First-principles data

monoclinic Ti₃Cd₂O₈ [C2/m] | DFT (r2SCAN) | electron effective mass along [010] 1.1 mₑ | effective electron mass at 2° to the c direction 1.6 mₑ | effective mass of electrons at an angle of 2° to the normal of the (100) plane 8.9 mₑ
rhombohedral FeK₆F₁₂ [R3̄] | r2SCAN+U | closest Fe–F contact distance 1.96 angstrom | dNN(F–F) 1.97 angstrom | closest K–F contact distance 2.61 angstrom
orthorhombic Hf₂PbSrO₆ [Imm2] | hybrid DFT (HSE06) | calculated lowest direct bandgap 4.83 eV | bandgap calculated with spin–orbit coupling (SOC) 4.21 eV | calculated SOC-corrected minimum direct gap 4.34 eV
Ni3O4 [C2/m] | r2SCAN+U | second-order elastic constant C46 1.4 GPa
tetragonal GaCoSr₂N [P4/mmm] | DFT (r2SCAN) | ratio of absorption cross-section to particle volume for a small sphere suspended in water at wavelengths of 400 to 700 nm 24 μm²/μm³ | ratio of absorption cross-section to particle volume for a small sphere suspended in water at wavelengths of 700 to 1350 nm 10 μm²/μm³
Nb2VAuN [P4/mmm] | DFT (r2SCAN) | density of electronic states at εF 0.83 per eV per atom
hexagonal InCoTi [P6̄2m] | DFT (r2SCAN) | ratio of absorption cross-section to particle volume for a small sphere suspended in water at wavelengths of 400 to 700 nm 12 μm²/μm³ | ratio of absorption cross-section to particle volume for a small sphere suspended in water at wavelengths of 700 to 1350 nm 3.0 μm²/μm³
LaPtCuIn5 [Imm2] | DFT (r2SCAN) | real part of the dielectric function at 633 nm -7.6 | imaginary part of the relative permittivity at 633 nm 29
RuSn6Bi2 [P-62m] | r2SCAN+rVV10 | Im ε_inter at ħω = 0.5 eV 94 | Im ε_inter at ħω = 0.75 eV 64 | Im ε_inter at ħω = 1 eV 69 | Im ε_inter at ħω = 1.25 eV 57 | Im ε_inter at ħω = 1.5 eV 43 | Im ε_inter at ħω = 2 eV 31
monoclinic Cm₅O₄(SeO₃)₂Br₃ [C2/m] | DFT (r2SCAN) | bandgap calculated with spin–orbit coupling (SOC) 2.67 eV
Mg3ZnO4 [R-3m] | r2SCAN + spin-orbit coupling | spin splitting of the valence band 0.00 meV | spin-splitting parameter α of the valence band 0.00 eV Å | spin-orbit-induced spin splitting in the conduction band 0.00 meV | conduction-band spin-splitting coefficient α 0.00 eV Å
hexagonal Al₅NiLa₃ [P6̄2m] | DFT (r2SCAN) | calculated bandgap energy 0.0 eV
tetragonal InZnY₆ [I4/mmm] | DFT (r2SCAN) | 4d-projected local density of states at the Fermi level per eV per yttrium atom 0.52 | 3d-projected local density of states at the Fermi level per eV per zinc atom 0.008 | 5s-projected local density of states at the Fermi level per eV per indium atom 0.031 | 5p-projected local density of states at the Fermi level per eV per indium atom 0.19
Y8Ag2Ga [C2/m] | DFT (r2SCAN) | calculated bandgap energy 0.0 eV
Cs3SrPu2Cl9 [P-3m1] | r2SCAN+U | Pu spin moment magnitude (with SOC) 5.29 μB | total spin magnetization with SOC 11.72 μB per formula unit
tetragonal Ta₅GeSi₂ [I4/mcm] | DFT (r2SCAN) | Im ε_inter at ħω = 0.5 eV 61 | Im ε_inter at ħω = 0.75 eV 45 | Im ε_inter at ħω = 1 eV 34 | Im ε_inter at ħω = 1.25 eV 33 | Im ε_inter at ħω = 1.5 eV 26 | Im ε_inter at ħω = 2 eV 20